Simulation summary

Formula  Symmetry  Method  Direction-averaged hole mass m_h (harmonic mean) [m0]
ordered Mg0.5Cd0.5Se  #122  SCAN+rVV10  0.410